α-cristobalite SiO2 (101) with silanol number αOH = 4.9 nm⁻² (single silanols), surface O atom (bonded to H and Si, and to Al of the adsorbate; 0.1 Å above the adsorbate-free surface's top heavy atom) beside intact adsorbed AlMe2(OiPr), coverage 0.61 per nm² by HSE06 ΔSCF on r²SCAN+rVV10 geometries (remark: its lab check passed, but had no case like this) → O 1s core-level binding energy (CLBE, from the surface's pre-adsorption vacuum level, aligned to one measured peak) 539.91 eV, O 1s relative binding energy (substrate line set to zero) 1.96 eV